InGaZnO4 in the amorphous state, O atom (bonded to 1 In and 3 Ga at 1.89 to 2.36 Å), defect-free, quenched sample 6 by r²SCAN with semicore states (remark: such values missed their lab check; a learned potential made the glass) -> ¹⁷O QCC (C_Q) -3.25 MHz